Calculated properties

corundum-type V2O3, hafnium replacing vanadium (Hf_V), 1 of 16 replaced; HSE06 hybrid DFT (remark: doubtful: the cell isn't fully relaxed); DOS within ~0.4 eV of EF: 0.077 states/eV per atom; DOS spin polarization near EF: 99.75 %; M_tot per cell: 31 μ_B; maximum local spin moment: 1.776 μ_B
Ni2Pd2GeSi (P4mm), gold replacing nickel (Au_Ni), 1 of 8 replaced; DFT (PBEsol); DOS within ~0.4 eV of EF: 0.308 states/eV per atom
Ga3ZnLa (I-4m2); BEEF-vdW; DOS within ~0.4 eV of EF: 0.358 states/eV per atom
marcasite-type RuN2, copper replacing ruthenium (Cu_Ru), 1 of 8 replaced; DFT-LDA; DOS within ~0.4 eV of EF: 0.489 states/eV per atom